Within r2SCAN+U, GaNiO3 in P-1, No. 2 is found to have a shear modulus of 96.7 GPa, a Young's modulus of 252 GPa, a Poisson ratio of 0.30, a density of 6.21 g/cm³, a hydrostatic bulk modulus of 208 GPa and a universal anisotropy index of 0.16.